Computed values

We ran WC on the (112̄0) surface plane of Mn₂SbBi (P6̄m2, hexagonal) (4.2-Å-thick slab) and found that its net magnetization is 1.66 μB/atom.
We ran GGA-PBEsol on CrGe₂SeS₂ (Immm, orthorhombic) and found that its net magnetization is 0.67 μB/atom.
When the (001) surface plane of FeB (Cmcm, orthorhombic) (5.9-Å-thick slab) is calculated with GGA-PBEsol, the net magnetization is 0.71 μB/atom.
We ran DFT-LDA on MnCdCl₄ (P2/m, monoclinic) and found that its net magnetization is 0.83 μB/atom.
We ran r²SCAN on RhCo (R-3m) and found that its net magnetization is 1.42 μB/atom.
When Zn₆Eu₃As₄P₂ (C2/m, monoclinic) is calculated with GGA-PBEsol, the net magnetization is 1.40 μB/atom.
When the (001) surface plane of rutile VO₂ (P4₂/mnm, tetragonal) (7.0-Å-thick slab) is calculated with GGA-PBEsol, the net magnetization is 0.20 μB/atom.
When a (110) film of MnRh (about 8 Å thick, with Re for the outermost Mn) is calculated with GGA-PBE, the net magnetization is 0.69 μB/atom.
When the (001) surface plane of Co (Fd3̄m, cubic) (5.9-Å-thick slab) is calculated with GGA-PBEsol, the net magnetization is 1.74 μB/atom.
When NiCo₂Fe₂ (C2/m, monoclinic) is calculated with GGA-PBE, the net magnetization is 1.83 μB/atom.
We ran GGA-PBE on FeNi2LiAl2 (Pm) and found that its net magnetization is 0.31 μB/atom.
When Na3CoF6 (Fm-3m) is calculated with PBE+U, the net magnetization is 0.40 μB/atom.